Calculated properties

Tb2MgNi2 (space group P4/mbm) | r2SCAN meta-GGA | shear elastic modulus 27 GPa | elastic modulus 73 GPa
MnAl$_2$Ge (space group Cmcm, no. 63), neutral vacancy on the Mn sublattice, in the manganese-rich limit | r2SCAN meta-GGA | formation energy E$_f$ 1.54 eV
Rb$_2$ZnZrSeS$_3$ (space group Cm, no. 8) | r2SCAN meta-GGA | density 4.05 g cm⁻³ | energy relative to competing phases 60 meV per atom | cohesive energy E$_c$ 3.97 eV atom⁻¹
Li8Cd4Sn4S15 (space group Pm) | r2SCAN meta-GGA | net magnetic moment μ 0.00 μB per atom
Ba$_2$ScZr$_2$N$_3$ (space group P4/nmm, no. 129) | r2SCAN meta-GGA (remark: the magnetic order is undecided) | maximum local moment m$_{max}$ 0.32 μB | saturation magnetization 0.03 T | absolute DOS spin polarization at E$_F$ 13 %
BiCu$_3$Al$_4$O$_{12}$ (space group Im-3, no. 204) | r2SCAN meta-GGA | bulk modulus K 229 GPa
LaCu9Cd2 (space group P63/mmc) | r2SCAN meta-GGA | shear elastic modulus 42 GPa | elastic modulus 113 GPa
CuMgInTe3 (space group Cm), (112) surface | r2SCAN+rVV10 | surface energy per unit area 0.48 J/m2